Calculated properties

1. W2SnS3Se3 (space group #8): r2SCAN+D3(BJ) minimum distance from S to its nearest neighbors 2.455 Å, longest S–X distance (X = first-shell neighbor) 2.663 Å
2. CdZnS2 (space group I-42d): r2SCAN meta-GGA unit-cell parameter a 5.661 Å, cell length c 11.12 Å, ρ 4.511 g cm⁻³, ⟨d_NN⟩ 2.391 Å, mean nearest-neighbour (NN) distance of cadmium for a coordination number of 4 2.540 Å
3. Ta2TiSi2C5 (space group #156): HSE06 hybrid DFT cell volume per atom 12.3 A^3/atom
4. BaNi2Ge2O7 (space group #139): r2SCAN meta-GGA (remark: not the ground state) cell volume per atom 10.7 A^3/atom
5. Ba2Cu3S5 (space group #65), +2% equibiaxial strain in (001): HSE06 hybrid DFT average DOS within approximately ±0.2 eV of the Fermi level 0.225 states/eV per atom, strain energy E_s 8.288 meV/atom, mean in-plane stress σ_∥ (positive = tensile) 2.630 GPa
6. PdAg (space group #59): r2SCAN meta-GGA cell volume per atom 16.1 A^3/atom
7. Ca2Pt3Zn (space group #166): AM05 average DOS within approximately ±0.4 eV of the Fermi level 0.371 states/eV per atom
8. ordered Sn0.2Ge0.8 (space group #160): BLYP cell volume per atom 28.5 A^3/atom
9. Ir4PtAl5 (space group P4/mmm): r2SCAN meta-GGA average DOS within approximately ±0.2 eV of the Fermi level 0.178 states/eV per atom
10. CaPd2PSb (space group #107): rev-vdW-DF2 average DOS within approximately ±0.2 eV of the Fermi level 0.378 states/eV per atom
11. TaV2 Laves phase (space group #227), uniaxial strain ε = -2% along [110]: DFT (PBEsol) (remark: without LO-TO splitting) ω_max(Γ) 375 cm-1
12. AgAl (space group Cmme): DFT (PBEsol) resistivity ρ at 300 K 10.2 μΩ cm
13. γ-InSe, +2.4% equibiaxial strain in (0001): r2SCAN+D3(BJ) (remark: without LO-TO splitting) ω_max(Γ) 219 cm-1; vs lab value: unstrained InSe (γ (3R), R3m): highest zone-centre phonon 225 cm⁻¹ (single crystal, A1 nonpolar mode, Raman scattering)
14. GaAl2PAs2 (space group #44): DFT (PBEsol) cell volume per atom 21.9 A^3/atom
15. Cs2AuCdI (space group #129), under 8 GPa: HSEsol+SOC cell volume per atom 30.0 A^3/atom
16. RaGa2Br6 (space group #146): LAK average electron effective mass 1.20 mₑ
17. Cd2Zr3O8 (space group C2/m): DFT (PBEsol) ΔH_f -2.66 eV/atom
18. CsRbAuBi (space group #40): GW (G0W0@r2SCAN) computed E_g^dir 1.620 eV
19. IrSnTe (space group P21/c), -4.5% biaxial strain in the (001) plane, other dimensions held: HSE06 hybrid DFT computed bandgap 0.53 eV
20. Sr4Ir2Pt2C3N (space group #69): r2SCAN meta-GGA average DOS within approximately ±0.4 eV of the Fermi level 0.330 states/eV per atom, highest zone-center phonon frequency of the computed cell 927.7 cm-1
21. Y2PdAg (space group #123), -2% equibiaxial strain in (110): DFT (PBEsol) strain energy E_s 7.093 meV/atom, mean in-plane stress σ_∥ (positive = tensile) -2.650 GPa
22. Sc3Rh2 (space group #164): DFT (PBEsol) (remark: without LO-TO splitting) ω_max(Γ) 237 cm-1
23. CaPbHf2O6 (space group #44), +3% equibiaxial strain in (100): HSE06 hybrid DFT computed bandgap 4.31 eV
24. KAuSe2 (space group P4/mbm): r2SCAN meta-GGA one-third of the trace of the high-frequency dielectric tensor 7.152, isotropically averaged refractive index n(λ → ∞) 2.674
25. CaIrCuSi2 (space group #119): r2SCAN meta-GGA ρ 7.130 g cm⁻³, ⟨d_NN⟩ 2.536 Å, unit-cell parameter a 4.057 Å, cell length c 9.963 Å, average nearest-neighbor distance at the 4-coordinate Ir site 2.389 Å
26. BaMnNiSbAs (space group #20): DFT (PBEsol) mean nearest-neighbour (NN) distance of antimony for a coordination number of 4 2.571 Å
27. Y4Sc2WO12 (space group #1): HSE06 hybrid DFT mean nearest-neighbour (NN) distance of yttrium for a coordination number of 6 2.276 Å
28. Mo3S2SeTe3 (space group #8): r2SCAN+D3(BJ) ΔH_f -0.61 eV/atom
29. RbCsS (space group #216): DD-RSH-CAM computed E_g^dir 4.699 eV
30. Ca2BiSbO6 (space group #148): HSE06 hybrid DFT computed E_g^dir 4.256 eV
31. BaRaPd2O6 (space group #156): MS1 (remark: doubtful) hole conductivity effective mass (directional harmonic mean) 2.110 mₑ
32. ordered Sn0.5Ge0.5O2 (space group #47), uniaxial strain ε = +3% along [100]: DFT (PBEsol) computed E_g^dir 0.511 eV